| compound | symmetry | system | method | density of states within about 0.4 eV of the Fermi level [states/eV per atom] |
|---|---|---|---|---|
| trigonal Zr6IrTe2 | P31m, No. 157 | Ti_Zr center (14-fold site), 1 of 18 replaced | DFT-PBEsol | 0.724 |